Simulation summary

Calculations on gaseous MoO2Cl2(thf) (name: dichlorodioxo(tetrahydrofuran)molybdenum) with r2SCAN-D4//ωB97X-D3(BJ) (remark: not checked against measurements) yield an ionization energy without geometry relaxation of 10.00 eV, an AIE (cation is a loosely bound fragment complex) of 8.90 eV, a vertical electron affinity (VEA) of 0.97 eV, an adiabatic electron affinity (anion is a weakly bound complex of fragments) of 2.19 eV and a VDE of the anion (dissociated into weakly bound fragments) of 3.02 eV.